First-principles data

brownmillerite-type Al₂Ca₂O₅, Cu_{Ca} defect, 1 in every 8 substituted; HSE; lattice parameter a 14.20 Å; lattice constant b 5.382 Å; c lattice constant 5.241 Å; average bond length at the dopant site (7 nearest neighbors) 2.297 Å; volumetric strain based on volume per atom -1.399 %
monoclinic Zn₅CdSSe₅ (Cm); r²SCAN; lattice parameter a 14.96 Å; lattice constant b 4.012 Å; c lattice constant 9.606 Å
rhombohedral Ga₄NiPd₃ (R3); r²SCAN; lattice parameter a 6.876 Å; c lattice constant 8.304 Å
monoclinic Sb₂S₃ (P2₁/c), As_{Sb} defect (site 1 of 2), 1 in every 16 substituted; r2SCAN+D3(BJ); lattice parameter a 4.255 Å; lattice constant b 9.806 Å; c lattice constant 13.11 Å; average bond length at the dopant site (3 nearest neighbors) 2.286 Å; volumetric strain based on volume per atom -0.624 %